Calculated properties

Task: estimate the DFT (r2SCAN) result for Ta2Be17 (space group R-3m) (remark: metallic, and in good metals electrons carry most of the heat).
Answer: bulk-to-shear modulus ratio 0.88, compressional wave velocity 8.52 km/s, transverse acoustic velocity 5.72 km/s, Debye-averaged speed of sound 6.25 km/s, Debye temperature (ΘD) 902 K and amorphous limit of the lattice thermal conductivity 2.6 W m⁻¹ K⁻¹

Task: estimate the r2SCAN+U result for Zn2MnWO6 (space group No. 146).
Answer: bulk-to-shear modulus ratio 2.39, compressional wave velocity 5.70 km/s, transverse acoustic velocity 2.95 km/s, Debye-averaged speed of sound 3.31 km/s, Debye temperature (ΘD) 441 K and amorphous limit of the lattice thermal conductivity 1.3 W m⁻¹ K⁻¹